AM05 predicts that Co3Al4 (#139) has a density of states within about 0.2 eV of the Fermi level of 0.870 states/eV per atom, a spin polarisation near the Fermi level of -46.61 % and a largest spin moment on one atom of 1.162 μB.
HSE06 gives Co2Ag3Cu3 (#38) a theoretical band gap of 0.00 eV.
rVV10 predicts that C20H17ClN2O4 (P1) (at 1.5 GPa) has a longest distance from O to its first shell of neighbours of 1.498 Å and a change in volume of -7.470 %.
r2SCAN gives Rh2TiGe (#225) a density of states within about 0.2 eV of the Fermi level of 1.220 states/eV per atom and a mean Fermi velocity of 1.820 10⁵ m/s.
r2SCAN gives Co5Ga4Al (#123) (-1.5% uniaxial strain along [110]) (remark: doubtful: the average over energy may be far from the value at the Fermi level itself, and can even change the other way) a density of states within about 0.2 eV of the Fermi level of 0.540 states/eV per atom.
r2SCAN gives WIrNi4 (#216) (-0.5% biaxial strain in the (001) plane) a theoretical band gap of 0.00 eV.
HSE06+D3 gives LiCdI3 (#12) (-1.6% uniaxial strain along [100]) a volume of 37.6 Å³ per atom.
WC gives Y2BiTe (#166) a density of states within about 0.4 eV of the Fermi level of 0.429 states/eV per atom.
LDA gives Au5Cd (#189) (on the lattice of Au5Zn) a density of states within about 0.2 eV of the Fermi level of 0.258 states/eV per atom.
PBEsol gives Si4AsN3O2 (#1) (P1 order with 46% unlike pairs) a volume of 13.5 Å³ per atom.
HSE06 predicts that SiPd2 (I4/mmm) (+3.38% shear strain between [100] and [001]) has a density of states within about 0.2 eV of the Fermi level of 0.268 states/eV per atom.
LAK predicts that Sb2RuFeO6 (#8) has a density of states within about 0.2 eV of the Fermi level of 0.187 states/eV per atom, a spin polarisation near the Fermi level of -99.89 % and a largest spin moment on one atom of 4.114 μB.
DD-r2SCANH predicts that NaTaF6 (#225) (+3% biaxial strain in the (111) plane) has a theoretical smallest direct gap of 13.09 eV.
LDA predicts that HgSn2Se3 (#139) has a formation energy of -0.34 eV per atom.
SCAN predicts that Ti5Al11 (#99) (+3.6% uniaxial strain along [110]) has a density of states within about 0.4 eV of the Fermi level of 0.453 states/eV per atom.
PBEsol predicts that PdNiSn4 (#123) has a volume of 21.0 Å³ per atom.
TASK predicts that C6H6S6 (#14) (at 4.5 GPa) (remark: doubtful) has a hole mass (harmonic mean over directions) of 3.733 m_e.
LAK predicts that Be4FeGe (#216) has a volume of 8.9 Å³ per atom.
r2SCAN predicts that TaNbN (#8) (+1.5% biaxial strain in the (001) plane, other dimensions held) has a density of states within about 0.2 eV of the Fermi level of 0.350 states/eV per atom and a mean in-plane stress, positive in tension of 9.088 GPa.
HSE06+BSE gives Ne (#229) a binding energy of the lowest direct exciton of 3.937 eV, an energy of the lowest bright exciton of 10.75 eV and a refractive index at 589 nm with excitons of 1.164. In the lab, Ne (solid, Fm-3m) shows an exciton binding energy of 4.12 eV (n=1 bulk exciton, J=1/2, gap minus n=1 energy).
SevenNet-0+D3(BJ) (machine-learned potential) predicts that Pb2SnTiO6 (#123) (remark: without LO-TO splitting) has a highest zone-center phonon frequency of 742 cm⁻¹.
PET-OMAD-S (machine-learned potential) gives ZnCu2In2S5 (#1) a volume of 20.5 Å³ per atom.
LDA gives NbMoW2Ru4Co8 (#107) (at 5 GPa) a density of states within about 0.4 eV of the Fermi level of 0.892 states/eV per atom.
PET-OMat-S (machine-learned potential) gives CrRu2 (#12) (remark: without LO-TO splitting) a highest zone-center phonon frequency of 256 cm⁻¹.
HSE06 gives Fe3NiN4 (P-43m) a theoretical band gap of 0.00 eV.
PET-OMat-S+D3(BJ) (machine-learned potential) gives H6InGaN2F6 (#8) (+1% biaxial strain in the (001) plane) a volume of 10.3 Å³ per atom.
PBEsol predicts that Cr2Pt2AgAu3 (#69) has a formation energy of 0.05 eV per atom.
HSE06 predicts that Cu2MgGeTe4 (#82) has a theoretical smallest direct gap of 0.819 eV and a hole mass (harmonic mean over directions) of 0.207 m_e.
r2SCAN predicts that Cs4K2SbP (#187) (+2% uniaxial strain along [0001]) has a mean electron effective mass of 0.20 electron masses.
r2SCAN predicts that YZn2Ga2 (P4/nmm) (remark: doubtful: it includes the strain energy of another functional's geometry) has a formation energy of -0.51 eV per atom.
PBEsol gives CoPd7 (#225) (remark: without LO-TO splitting) a highest zone-center phonon frequency of 250 cm⁻¹.
PBEsol gives Ni4GeSi3 (P4mm) (remark: without LO-TO splitting) a highest zone-center phonon frequency of 389 cm⁻¹.